r²SCAN gives tetragonal SrAu2InAl (I-4m2) an interband part of Im ε(ω) at a photon energy of 0.5 eV of 46, an interband part of Im ε(ω) at a photon energy of 0.75 eV of 21, an interband part of Im ε(ω) at a photon energy of 1 eV of 14, an interband part of Im ε(ω) at a photon energy of 1.25 eV of 25, an interband part of Im ε(ω) at a photon energy of 1.5 eV of 22 and an interband part of Im ε(ω) at a photon energy of 2 eV of 18.

r²SCAN predicts that La3Cu2Ga4 (C2/m) has an interband part of Im ε(ω) at a photon energy of 0.5 eV of 71, an interband part of Im ε(ω) at a photon energy of 0.75 eV of 41, an interband part of Im ε(ω) at a photon energy of 1 eV of 28, an interband part of Im ε(ω) at a photon energy of 1.25 eV of 23, an interband part of Im ε(ω) at a photon energy of 1.5 eV of 24 and an interband part of Im ε(ω) at a photon energy of 2 eV of 16.

r²SCAN gives orthorhombic YCuAl2 (Cmcm) an interband part of Im ε(ω) at a photon energy of 0.5 eV of 64, an interband part of Im ε(ω) at a photon energy of 0.75 eV of 35, an interband part of Im ε(ω) at a photon energy of 1 eV of 20, an interband part of Im ε(ω) at a photon energy of 1.25 eV of 14, an interband part of Im ε(ω) at a photon energy of 1.5 eV of 12 and an interband part of Im ε(ω) at a photon energy of 2 eV of 10.

r²SCAN gives La3Zn9Ga2 (Immm) an interband part of Im ε(ω) at a photon energy of 0.5 eV of 84, an interband part of Im ε(ω) at a photon energy of 0.75 eV of 66, an interband part of Im ε(ω) at a photon energy of 1 eV of 44, an interband part of Im ε(ω) at a photon energy of 1.25 eV of 38, an interband part of Im ε(ω) at a photon energy of 1.5 eV of 31 and an interband part of Im ε(ω) at a photon energy of 2 eV of 24.

r²SCAN gives hexagonal Y3Mg3NiPt2 (P-62m) an interband part of Im ε(ω) at a photon energy of 0.5 eV of 81, an interband part of Im ε(ω) at a photon energy of 0.75 eV of 56, an interband part of Im ε(ω) at a photon energy of 1 eV of 40, an interband part of Im ε(ω) at a photon energy of 1.25 eV of 24, an interband part of Im ε(ω) at a photon energy of 1.5 eV of 16 and an interband part of Im ε(ω) at a photon energy of 2 eV of 21.

r²SCAN predicts that Sr2Pd4Ga3Al (P-4m2) has an interband part of Im ε(ω) at a photon energy of 0.5 eV of 102, an interband part of Im ε(ω) at a photon energy of 0.75 eV of 63, an interband part of Im ε(ω) at a photon energy of 1 eV of 33, an interband part of Im ε(ω) at a photon energy of 1.25 eV of 23, an interband part of Im ε(ω) at a photon energy of 1.5 eV of 18 and an interband part of Im ε(ω) at a photon energy of 2 eV of 10.

r²SCAN predicts that tetragonal La2CuGa7 (P4mm) has an interband part of Im ε(ω) at a photon energy of 3 eV of 18 and an interband part of Im ε(ω) at a photon energy of 5 eV of 7.4.

r²SCAN gives tetragonal Sc3TiIn4 (P4/mmm) an interband part of Im ε(ω) at a photon energy of 0.5 eV of 41, an interband part of Im ε(ω) at a photon energy of 0.75 eV of 31, an interband part of Im ε(ω) at a photon energy of 1 eV of 23, an interband part of Im ε(ω) at a photon energy of 1.25 eV of 17, an interband part of Im ε(ω) at a photon energy of 1.5 eV of 16 and an interband part of Im ε(ω) at a photon energy of 2 eV of 16.